DFT results

- H-terminated Si(110) (apart from the reaction site), band of the Ge-Si stretch of SiH bonded to two Cl and Ge (mixed with the skeletal bend at SiH bonded to two Cl and Ge; one mode per cell) at the reacting site after the step SiH2Cl2(g) → SiHCl2* + H* (at two bonded surface atoms (bare Ge and bare Ge)), 1.3 nm² supercell: rev-vdW-DF2 (remark: the product may have lower forms) harmonic wavenumber 316 cm-1
- α-cristobalite SiO2(101) surface with 4.9 NH2/nm², band of the scissor of NH2 bonded to Si (the higher in wavenumber of 2 such; 4 modes per cell), 1.6 nm² supercell: r2SCAN+rVV10 (remark: such values missed their lab check in r2SCAN+rVV10; one of several forms of this termination) harmonic wavenumber (intensity-weighted mean) 1597 cm-1, harmonic wavenumber with D in place of H 1195 cm-1
- baddeleyite-type hafnium(IV) oxide, pair made of a Nb-for-Hf substitution and a Si-for-Hf substitution, charge +1, C1 symmetry, local vibrational mode: the highest of 2, mainly a stretch of O-Si: RPBE at r2SCAN's lattice (remark: its lab check passed, but had no case like this) harmonic wavenumber 929 cm-1
- (0001) face of beta-Si3N4 carrying 6.0 NH2 sites and 6.0 NH sites per nm², band of the antisymmetric N-H stretch of weakly hydrogen-bonded NH2 bonded to Si (3 modes per cell) at the reacting site after the step N-H* + SiMe3(NMe2) → N-SiMe2(NMe2)* + CH4, 1.5 nm² supercell: PBEsol (remark: such values missed their lab check in r2SCAN+rVV10; the product may have lower forms) harmonic wavenumber (intensity-weighted mean) 3508 cm-1